Simulation summary

## B19 WIr, +1.5% biaxial strain in (001), no Poisson relaxation
LDA results
density of states within about 0.2 eV of the Fermi energy: 0.621 states/eV per atom
average electron speed at the Fermi level: 5.796 10⁵ m/s

## C15 ZrZn2 (Fd-3m)
WC results
density of states within about 0.2 eV of the Fermi energy: 1.233 states/eV per atom

## KInS2 (R-3m)
WC results
remark: doubtful: it includes the strain energy of another functional's geometry
formation energy: -0.95 eV per atom

## antifluorite Li2Te (Fm-3m)
PET-OMAD-S (machine-learned potential) results
compression modulus: 28 GPa